Simulation summary

r²SCAN run on hexagonal vanadium disilicide, (0001) face, slab thickness = 10.5 Å finished: net magnetization = 0.25 Bohr magnetons per atom
GGA-PBEsol run on Co2RhRu2 (R3m), (11-20) face, slab thickness = 7.8 Å (remark: doubtful) finished: net magnetization = 0.58 Bohr magnetons per atom
r²SCAN run on CdI2-type manganese(II) iodide (remark: not the ground state) finished: net magnetization = 1.67 Bohr magnetons per atom
GGA-PBE run on Ru2PtCoAl2 (P4mm), (110) surface, 4.1 Å film finished: net magnetization = 0.25 Bohr magnetons per atom
GGA-PBEsol run on IrCoHfSi2 (Cmme) finished: net magnetization = 0.04 Bohr magnetons per atom
optB88-vdW run on Co2B (dicobalt boride), film with its surfaces parallel to the (101) planes, thickness ~8 Å, C replacing the outermost B atoms finished: net magnetization = 0.65 Bohr magnetons per atom
vdW-DF2 run on Hf5TiCr2N8 (I4/mmm) finished: net magnetization = 0.35 Bohr magnetons per atom
GGA-PBEsol run on naquite (iron monosilicide), (001) face, slab thickness = 8.8 Å finished: net magnetization = 0.25 Bohr magnetons per atom
LDA (VWN) run on bcc Fe (Im-3m) finished: net magnetization = 2.14 Bohr magnetons per atom; vs measured: saturation moment per atom 2.2 μB (bcc)
r²SCAN run on CoAl2 (P-3m1) finished: net magnetization = 0.26 Bohr magnetons per atom
GGA-PBE run on Fe2Ni3 (Immm), (001) surface, 19.0 Å film finished: net magnetization = 1.46 Bohr magnetons per atom
LDA (VWN) run on rhombohedral chromium tribromide, atomically thin sheet, 1L finished: net magnetization = 0.75 Bohr magnetons per atom